According to LDA, rutile TiO2 with 2 Y for Ti and 1 O vacancy in 8 formula units (lowest arrangement found, (110) film clamped to the lattice of RuO2, space group Cm, the ideal rutile cell's axes a ≤ b) (remark: not checked against measurements; the rutile cell may be better seen as another phase, as it has trigonal-prismatic sites; the rutile cell is partly reconstructed; for one orientation of the dopants; the film keeps a shear from its dopants' order) has an a of 4.538 angstrom, a unit cell parameter b of 4.816 angstrom and a lattice parameter c of 3.083 angstrom.
According to r2SCAN+rVV10, single-layer NbOF2 with the NbOI2-type structure (lowest form kept from a search in a 2×1 cell, on the polar form's lattice, space group Pbam) (remark: not checked against measurements; only roughly relaxed, and may have returned to the polar or another known form) has a total energy with respect to the polar structure of -18.00 meV per 8-atom cell, a magnitude of the electrostatic potential step across it of 0.00 V and an out-of-plane distance Δz between the two surface atomic planes of 3.16 angstrom.
At the r2SCAN+rVV10//rev-vdW-DF2 level, the reaction Cu(P(CH3)3)(acac)* → Cu(acac)* + P(CH3)3* on Al-terminated θ-CuAl2(001) precovered with 16.4 H per nm² (1.83 nm² cell, acac: acetylacetonate) (remark: the same calculation in rev-vdW-DF2 missed its lab check on clean surfaces' barriers; the surface itself rearranges; a bond is so stretched that an adsorbate may be little more than its pieces; the layer rearranges into a higher form than its reference, and a lower one may exist; an adsorbed state may be short-lived; it may split as it lands; the saddle has no imaginary mode on a rigid slab; may include a further rebuilding of the surface) shows an activation energy from the adsorbed reactant of 1.05 eV.
At the binary-encounter-Bethe (BEB) theory on G0W0 levels//ωB97X-D3(BJ) level, gaseous Al(NMe2) (name: (dimethylamido)aluminium) (remark: this method missed its lab check) shows a total electron ionization (EI) cross-section maximum of 12.3 Å².
According to HSE, manganese replacing gallium paired with beryllium at an interstitial site in alpha-gallium nitride (minimum-energy configuration at every charge state) (remark: the pair may not be bound; not checked against measurements) has a (+2/+3) charge transition level above the VBM of 0.06 eV, a ∂(ε(+3/+2) − E_VBM)/∂P of 1 meV/GPa and a pressure coefficient of E_C − ε(+3/+2) of 37 meV/GPa.
According to binary-encounter-Bethe (BEB) theory on G0W0 levels//ωB97X-D3(BJ), gaseous TaF2(NH2) (name: amidodifluorotantalum) (remark: not checked against measurements) has a total electron ionization (EI) cross-section maximum of 10.4 Å² and an electron energy at the ionization cross section maximum of 82 eV.
According to HSEsol, F on O's site next to Sc on Hf's site in HfZrO4 in Pc (an ordered alloy, in its lowest form at each charge) (remark: not checked against measurements) has a (−1/0) charge transition level above the VBM of 5.52 eV, a ∂(ε(0/-1) − E_VBM)/∂P of 18 meV/GPa and a pressure coefficient of E_C − ε(0/-1) of -4 meV/GPa.
According to transition-state theory on RPBE//r2SCAN+rVV10, the etch step SF4(g) → F (on 1 Zn) + SF3 (on 1 S and 1 Zn) (SF4 breaking its S-F bond) on bare zinc-blende ZnS(110) (1.22 nm² cell) (remark: not checked against measurements) has a base-10 logarithm of the forward rate per unoccupied site in s⁻¹, from the gas at 1 Torr, 25 °C of -22.8, a base-10 logarithm of the forward rate per unoccupied site in s⁻¹, from the gas at 1 Torr, 250 °C of -12.5 and a base-10 logarithm of the forward rate per unoccupied site in s⁻¹, from the gas at 1 Torr, 600 °C of -6.8.
According to r2SCAN ΔSCF, an O atom (neighbours In at 2.04 Å (which has 5 O), In at 2.07 Å (5 O), In at 2.28 Å (7 O); 3.88 Å from the defect) at an O vacancy with one H 2.9 Å away (charge -1; as H on metal; the missing O was bonded to 1 In, 1 Ga and 2 Zn; the metals nearest to the vacant site are Ga at 1.7 Å, In at 1.9 Å, Zn at 2.2 Å, Zn at 2.3 Å and In at 3.6 Å) in amorphous multicomponent oxide with In, Ga and Zn cations in a mole ratio of 3:2:1 (remark: not checked against measurements; a learned potential made the glass; it may ionize in a larger cell; metals trap two of the electrons, and in HSE06 such forms are almost never as stable as charge +1; without the cell's charged background, about 0.2 eV higher per unit of positive charge) has an O 1s core-level shift (CLS) from the mean O binding energy in the pristine film of -0.82 eV.
According to HSE, a Si vacancy near the interface in a HfO2/SiO2/Si(110) stack (in Si, d = 2.8 Å from interface 1 (top Si(110) face/SiO2), site CN = 4 (Si)) (remark: one site in one model; one charge is only metastable; this method missed its lab check) has a vertical transition level relative to the Si valence band maximum, q = 0 → -1 of 1.59 eV, a reorganisation energy released in charge state -1 after vertical charge transition from 0 of 0.17 eV, a vertical transition level relative to the Si valence band maximum, q = -1 → 0 of 1.21 eV, a reorganisation energy released in charge state 0 after vertical charge transition from -1 of 0.22 eV and a configuration-coordinate difference ΔQ between the 0 and -1 charge states of 2.6 amu^½ Å.
According to r2SCAN+rVV10, HfS2 (hafnium disulfide) in P-3m1 (1T structure) has a Bader charge of S on the site beside 3 Hf of -1.09 e and a Bader charge of Hf on the site beside 6 S of 2.18 e.
At the r2SCAN on r2SCAN+rVV10 geometries level, a Mo atom (bonded to 6 F, and to O of the surface) of intact adsorbed MoF6 on bare monoclinic HfO2(001) (coverage 0.95 per nm²) (remark: the surface is metastable, as it has a lower form; partly dissociated, with a bond stretched by over 18%; at best metastable, as a reacted form is lower; a bond of the surface opens; less sure, as electrons probably drifted into a level that the hole pulls down) shows a Mo Bader charge (core-hole state, incl. hole charge) of 2.72 e and an adsorbate Bader electron gain in the core-hole state (overstates charge transfer) of 0.75.
According to HSE06 ΔSCF on r2SCAN+rVV10 geometries, a C atom (bonded to O and 2 C; one of 2 alike) of intact adsorbed acetylacetone (enol) on AlN(0001) with a 3:4 ratio of adsorbed F to top-layer Al (coverage 1.00 × 10¹⁴ cm⁻²) (remark: not checked against measurements; the slab has an unscreened polarization field; a bond of the surface opens; less sure, as electrons probably drifted into a level that the hole pulls down) has a C 1s XPS binding-energy shift w.r.t. C bonded to O and 2 C in gas-phase 2,4-pentanedione (Hacac), bond lengths C-O 1.25 Å and C-C 1.43 to 1.50 Å of 0.97 eV.
According to GGA-PBEsol, a random distribution of Ta on the Sc sublattice of Al3Sc (scandium trialuminide) in Pm-3m (5.8 defects per 100 lattice sites, i.e. 23% of the Sc sublattice) has a density ρ of 3.94 g cm⁻³ and a volume change relative to the perfect crystal with the same number of lattice sites (uncertainty at least 0.5 percentage points) of -2.2 %.
According to r2SCAN+rVV10//rev-vdW-DF2, adsorbed layer of Cl atoms on Al-terminated Ni2Al3(10-11) (slab cell with a surface area of 1.21 nm²) (remark: not checked against measurements) has a mean formation energy per adsorbate at 0.8 per nm², against Cl2(g) of -3.14 eV, a mean formation energy per adsorbate at 4.1 per nm², against Cl2(g) of -2.95 eV, a mean formation energy per adsorbate at 5.8 per nm², against Cl2(g) of -2.83 eV, a mean formation energy per adsorbate at 8.3 per nm², against Cl2(g) of -2.67 eV, a mean formation energy per adsorbate at 9.9 per nm², against Cl2(g) of -2.56 eV and a mean formation energy per adsorbate at 10.8 per nm², against Cl2(g) of -2.45 eV.
According to harmonic transition-state theory on optB88-vdW//rev-vdW-DF2, the reaction Ni(Me-amd)2* → Ni(CH3NC(CH3)NCH2)(Me-amd)* + H* on Ni/Si-terminated NiSi(111) precovered with 7.8 Ni per nm² (1.54 nm² cell, Me-amd: N,N'-dimethylacetamidinate) (remark: the same calculation in rev-vdW-DF2 missed its lab check on clean surfaces' barriers; the surface itself rearranges; may be too fast, as any rise to the separated fragments isn't counted) has a base-10 logarithm of the forward reaction rate constant in s⁻¹ at 200 °C of 2.3, a base-10 logarithm of the forward reaction rate constant in s⁻¹ at 300 °C of 3.8, a base-10 logarithm of the forward reaction rate constant in s⁻¹ at 400 °C of 4.9 and a common logarithm of the reaction probability per molecule striking the surface from the gas at 300 °C of 0.0.
According to r²SCAN, a Ga atom (neighbours O at 1.82, 1.83 and 1.87 Å; H at 1.65 Å; nearest metal Ga at 3.07 Å; 1.65 Å from the defect) at interstitial H (charge -1; as H on metal; nearest metals Ga at 1.7 Å, In at 2.1 Å, Zn at 3.5 Å, Ga at 3.6 Å and Ga at 3.8 Å) in amorphous In-Ga-Zn oxide (In:Ga:Zn = 1:2:1) (remark: such values missed their lab check; a learned potential made the glass; usually not the lowest form at this charge; includes a lasting rearrangement of the glass) has a ⁷¹Ga quadrupole coupling constant (C_Q) of 3.7 MHz and an electric field gradient asymmetry parameter of 0.65.
At the HSE level, an H-decorated As vacancy near the Al2O3 interface on the As-terminated GaAs(001) surface (0.7 Å below the upper Al2O3/As-terminated GaAs(001) interface (interface 1), in the GaAs) (remark: one site in one model; a metastable level; the glass itself may hold the carrier; its depth differs with its charge; this method missed its lab check) shows a Fermi level position above the GaAs VBM where the stable charge state changes between +2 and +1 of 0.62 eV.
At the harmonic transition-state theory on r2SCAN+rVV10//rev-vdW-DF2 level, SiH2SiH2* splitting into 2 SiH2* on Si-terminated Mo3Si(110) precovered with 4.4 Cl per nm² (slab cell with a surface area of 1.35 nm²) (remark: the same calculation in rev-vdW-DF2 missed its lab check on clean surfaces' barriers; the barrier may be too high, as the path starts above the reactants' lowest state; no saddle was found on the path) shows a base-10 logarithm of the forward reaction rate constant in s⁻¹ at 200 °C of 5.2, a base-10 logarithm of the forward reaction rate constant in s⁻¹ at 300 °C of 6.7, a base-10 logarithm of the forward reaction rate constant in s⁻¹ at 400 °C of 7.7 and a lg(k_rev/s⁻¹) at 300 °C, site-normalised, unit coverages of 4.2.
According to DD-RSH-CAM, rhenium replacing indium in InAlP2 in P-4m2 has a lowest stable net charge of -1 e.
At the LDA level, rock salt Zn0.67Mg0.33O with La on 12.5% of the cation sites and compensating vacancies on 6.25% of the cation sites (stress-free, one quasi-random Zn23Mg16La6O48 cell) (remark: the same calculation in r2SCAN+rVV10 missed its lab check) shows an energy difference from the wurtzite phase, E − E_wurtzite of 38.5 meV per formula unit.
At the optB88-vdW//rev-vdW-DF2 level, the decomposition of Si2H6* to SiH3SiH2* + H* over silicon-terminated NbSi2(10-12) with preadsorbed iodine (5.2 atoms/nm²) (slab cell with a surface area of 1.53 nm²) (remark: the same calculation in rev-vdW-DF2 missed its lab check on clean surfaces' barriers; the surface itself rearranges; an adsorbed state may be short-lived; the layer rearranges into a higher form than its reference, and a lower one may exist; no saddle, as the path falls straight to the products) shows a proposed-path barrier height above the adsorbed initial state of 0.11 eV.
At the r²SCAN level, an In atom (bonded to 5 O; to 4 O without the defect; 3.56 Å from the defect) at interstitial H (charge +1; as a hydroxyl; nearest metals Ga at 2.4 Å, Ga at 2.6 Å, In at 2.8 Å, In at 3.1 Å and Zn at 3.3 Å) in low-density amorphous structure of InGaZnO4 at 5.24 grams per cubic centimetre (remark: not checked against measurements; a learned potential made the glass; includes a lasting rearrangement of the glass; without the cell's charged background, about 0.2 eV higher per unit of positive charge; with the core hole its sign may differ) shows an initial-state In 1s core-level binding energy shift relative to the In average in the defect-free film of 0.43 eV and an initial-state ΔBE(In 1s) vs. the same atom without the defect of 0.35 eV.
According to binary-encounter-Bethe (BEB) theory on G0W0 levels//ωB97X-D3(BJ), gaseous WCl5(OMe2) (name: pentachloro(dimethyl ether)tungsten) (remark: not checked against measurements) has a total electron ionization (EI) cross-section maximum of 30.6 Å² and an electron energy at the ionization cross section maximum of 70 eV.
According to r2SCAN+rVV10, the reaction AsH2C(CH3)3(g) + CH3* → AsHC(CH3)3* + CH4(g) (exchange with a surface group; the molecule's H atom bonds to the surface group's C atom, and the rest of the molecule stays on the surface) at a surface Ga atom at the trench's edge on β2 phase of the otherwise clean GaAs(001)-(2×4) surface (adjacent As-H group, surface supercell of 2.55 nm²) has a zero-point vibrational contribution to the activation energy out of the adsorbed precursor state of -0.09 eV, a ZPE(TS) − ZPE(separated reactants) of -0.08 eV, a zero-point energy correction to the adsorption energy before reaction of 0.01 eV and a ΔZPE of reaction (separated reactants → separated products) of 0.02 eV.
At the LAK with a full core hole on r2SCAN geometries level, the mean spectrum of 56 random O atoms in amorphous gallium zinc oxide with an atomic Ga:Zn ratio of 1:2 (free of defects, 1 eV spectral broadening, measured ZnO peak used as the energy calibration standard) (remark: not checked against measurements; a learned potential made the glass) shows a peak photoabsorption cross section in the single-peaked O K-edge spectrum of 1.04 Mb.
According to HSE, Ti on Zr's site next to a vacancy of O in monoclinic ZrO2 in P21/c (charge -1, spin 1/2, on the O site with 3 Zr at a mean 2.09 Å, about C1 symmetry, nucleus: O with 3 Zr at 2.11 to 2.22 Å and 1 Ti at 2.22 Å, 2.22 Å from the atom with the most spin) has an a_iso(¹⁷O) of -0.59 MHz, an A_dip(¹⁷O) (A∥ = A_iso + 2A_dip) of -2.21 MHz, a ¹⁷O nuclear quadrupole coupling e²Qq/h of -0.63 MHz, an asymmetry parameter η of 0.58, a N↑ − N↓ in the atom's Voronoi cell of 0.020 electrons and a p-orbital spin population in the atom's PAW sphere of 0.002 electrons.
According to HSE06 on r2SCAN geometries, an O atom (bonded to 1 In, 1 Ga and 1 Zn; 3.34 Å from the defect) at an O vacancy (charge 0; the missing O was bonded to 1 In and 2 Zn; nearest metals Zn at 1.2 Å, In at 1.8 Å, Zn at 2.5 Å, Zn at 3.3 Å and Zn at 3.3 Å) in amorphous multicomponent oxide with In, Ga and Zn cations in a mole ratio of 2:1:3 (remark: such values missed their lab check; a learned potential made the glass) has a ¹⁷O NMR quadrupolar coupling parameter C_Q of 4.62 MHz.
At the r2SCAN with semicore states level, an O atom (bonded to 2 In and 2 Zn at 1.95 to 2.49 Å) in amorphous indium zinc oxide with an atomic In:Zn ratio of 1:5 (undefected host, quenched structure no. 6) (remark: such values missed their lab check; a learned potential made the glass; the sign means little, as η is near 1) shows a ¹⁷O NMR quadrupolar coupling parameter C_Q of 1.90 MHz.
According to rev-vdW-DF2, COH(ads) → CO(ads) + H(ads) on clean Si-terminated ZrSi2(021), axes c < a < b (remark: not checked against measurements) has an energy change of the surface reaction, each species adsorbed on its own of -0.85 eV.
At the RPBE//r2SCAN+rVV10 level, the reaction N-H* + N-Ta(NH2)4* → (N)2Ta(NH2)3* + NH3 (condensation; following N-H* + TaCl5 → N-TaCl4* + HCl and then N-TaCl4* + NH3 → N-TaCl3(NH2)* + HCl and then N-TaCl3(NH2)* + NH3 → N-TaCl2(NH2)2* + HCl and then N-TaCl2(NH2)2* + NH3 → N-TaCl(NH2)3* + HCl and then N-TaCl(NH2)3* + NH3 → N-Ta(NH2)4* + HCl; the grafted Ta is bonded to one NH of the surface) on β-Si3N4(0001) with 6.0 NH2 and 6.0 NH per nm² (1.50 nm² cell) (remark: not checked against measurements; may be largely strain) shows an activation energy of 1.52 eV and a ΔE‡_rev (adsorbed products → TS) of 0.59 eV.
At the r2SCAN+rVV10 level, vacancy-compensated Al-doped Pca2₁ HfO2, Al on 12.5% of cation sites and vacancies on 3.12% of O sites ((001) layer under equibiaxial strain of 0%, one Hf28Al4O62 special quasi-random cell, domain-wall-free switching through Pbcm with oxygen displaced across the cation layers) (remark: a more distorted form of the stress-free polar phase is lower) shows an average anion displacement during polarization switching, measured against the cations of 0.906 angstrom and an effective anion charge averaged over the switching path of -2.03 e.